DFT results

YGa2Si [P4/mmm] by r2SCAN → DOS at the Fermi level 0.38 per eV per atom
SrNdAgSe2S [Cmcm] by HSE06 (remark: 4f levels left out) → theoretical bandgap 2.1 eV
YMg5Ag [Cmcm] by r2SCAN → plasma frequency ωp 3.78 eV, rms Fermi velocity ⟨v_F²⟩^(1/2) 5.68 ×10⁵ m/s, figure of merit ρ0λ 21.0 ×10⁻¹⁶ Ω m², ωp,min 3.41 eV, max. plasma freq. 4.40 eV, ρλ product along the best axis 16.4 ×10⁻¹⁶ Ω m²
CsLiZnTe2 [I-4m2] by r2SCAN+rVV10 → formation energy -1.0 eV atom⁻¹
Cu2SnP [Pmmn] by r2SCAN → real part of the dielectric constant at a wavelength of 633 nm -20, ε″(633 nm) 22
NiCu5Zn4 [P4/mmm] by r2SCAN → 450 nm reflectance 51 %, 550 nm reflectance 81 %, 633 nm reflectance 83 %, 650 nm reflectance 83 %
BaAu2Ga3 [C2/m] by r2SCAN → interband contribution to ε2 at 3 eV 11, interband contribution to ε2 at 5 eV 5.2
pseudowollastonite-type strontium metasilicate by r2SCAN shifted to the HSE06 gap → n(0) 1.61, electronic dielectric constant 2.59, index of refraction at 589 nm 1.62, long-wavelength birefringence 0.027, optical birefringence at 589 nm 0.028, Abbe number 70; vs expt.: refractive index = 1.599 (at 589 nm, middle principal value)
SrAg2SnSe2S2 [C2] by r2SCAN+rVV10 → second-order elastic constant C46 -0.6 GPa
HfTiO4 [P1] by r2SCAN shifted to the HSE06 gap → n(0) 2.20, electronic dielectric constant 4.84, index of refraction at 589 nm 2.26, long-wavelength birefringence 0.108, optical birefringence at 589 nm 0.123, Abbe number 27; vs expt.: HfTiO4 (orthorhombic, Pbcn): refractive index = 2.2 (film, at 550 nm, annealed, XPS Hf:Ti 0.38:0.62)
Na2LiBiCl6 [R3] by r2SCAN+rVV10 → electron DOS effective mass 7.0 mₑ, conduction band effective density of states Nc at 300 K 4.7e+20 per cm³, energy separation to the next conduction band 0.04 eV, mh* 7.6 mₑ, hole DOS mass mdh 13 mₑ, valence band effective density of states Nv at 300 K 1.2e+21 per cm³
Li2CrVS4 [C2/m] by r2SCAN → paramagnetic Curie–Weiss temperature -65 K
RbNaHg2Br6 [R-3] by r2SCAN+rVV10 shifted to the HSE06 gap → energy at which direct absorption first reaches 1 per micrometre 3.76 eV, theoretical absorption onset energy minus bandgap 0.51 eV, energy at which direct absorption first reaches 10 per micrometre 4.04 eV, α_direct at λ = 589 nm 0.00 per μm, ideal PCE at 0.5 μm absorber thickness (direct transitions only) 0.7 %
FrRb3Au4 [R-3m] by r2SCAN → volume per atom 36 Å³ per atom
Pt7ZnGe2 [I4/mmm] by r2SCAN → D(EF) with spin-orbit interaction 0.49 per eV per atom
Zr3IrCu2Al3 [P-62m] by r2SCAN → shortest Cu–Al bond length 2.52 Å, shortest Ir–Al bond length 2.60 Å, shortest Zr–Ir bond length 2.74 Å
Sn(AsO4)(OH) [P-1] by r2SCAN shifted to the HSE06 gap → index of refraction at 589 nm along a principal axis tilted 30° from b 1.73, refractive index at 589 nm at 41° to the c axis 1.74, RI at 589 nm (vibration direction 28° from a) 1.76
Cr(BF4)Cl [C2/m] by r2SCAN+U+rVV10 → energy above hull (E_hull) 29 meV atom⁻¹, calculated density 2.80 g/cm3
CaWF6 [R-3] by r2SCAN+U shifted to the HSE06 gap → no(589 nm) 1.51, index of refraction along c at a wavelength of 589 nm 1.53
Mg2In2SeS4 [P-3m1] by r2SCAN+rVV10 → modulus of elasticity in shear 20.3 GPa, Young's modulus (Y) 52.5 GPa, Poisson's coefficient ν 0.30, calculated density 3.91 g/cm3, modulus of hydrostatic compression 40.9 GPa, universal anisotropic index 1.1
VRh3 [P63/mmc] by r2SCAN → lightness in the CIE L*a*b* color space 89, a* (CIELAB colour) 0.00, b* value 0.00, CIELAB chroma C* 0.00
Ni2Ru2Ir [P21/m] by r2SCAN → Bader partial charge averaged over Ni sites 0.09 e, Bader partial charge averaged over Ru sites 0.11 e, Bader partial charge averaged over Ir sites -0.41 e
Ba2SrPd2 [P4/mbm] by r2SCAN → Pd–Pd nearest-neighbor distance 2.93 Å, shortest Sr–Pd bond length 3.34 Å, shortest Ba–Pd bond length 3.36 Å
Rb3InPu3S8 [R-3m] by r2SCAN+rVV10 → average atomic basin volume of rubidium from Bader analysis 28.2 Å^3, average atomic basin volume of indium from Bader analysis 15.7 Å^3, average atomic basin volume of plutonium from Bader analysis 20.0 Å^3, average atomic basin volume of sulfur from Bader analysis 32.3 Å^3
Fr3CoCl5 [I4/mcm] by r2SCAN+U+rVV10 → shortest Co–Cl bond length 2.27 Å, shortest Fr–Cl bond length 3.47 Å
CoSc2SnO6 [R3] by r2SCAN+U → electron effective mass m* 0.60 mₑ
La4YN5 [I4] by r2SCAN → theoretical minimum vertical gap between the valence and conduction bands 0.55 eV
GdB12H12 [Cc] by r2SCAN → volume per atom 9 Å³ per atom
Cs2NbF6 [Cmcm] by r2SCAN → electron DOS effective mass 28 mₑ, conduction band effective density of states Nc at 300 K 3.7e+21 per cm³, energy offset of the next same-spin conduction band 0.00 eV, ΔE from CBM to opposite-spin CBM 0.50 eV, mh* 28 mₑ, hole DOS mass mdh 16 mₑ
Mg2ZrZn [Pmma] by r2SCAN → magnetic moment 0.0 μB per atom
PtAu2In6 [Immm] by r2SCAN → 5d orbital population per Pt atom (occupied states) 9.0, centre of gravity of the occupied Pt 5d states with respect to the Fermi energy -3.60 eV, 5d orbital population per Au atom (occupied states) 9.5, centre of gravity of the occupied Au 5d states with respect to the Fermi energy -5.37 eV, 5s orbital population per In atom (occupied states) 1.2, centre of gravity of the occupied In 5s states with respect to the Fermi energy -5.77 eV
TiMn2Pt8 [C2/m] by r2SCAN → shortest Mn–Pt bond length 2.69 Å, shortest Ti–Pt bond length 2.72 Å, Pt–Pt nearest-neighbor distance 2.74 Å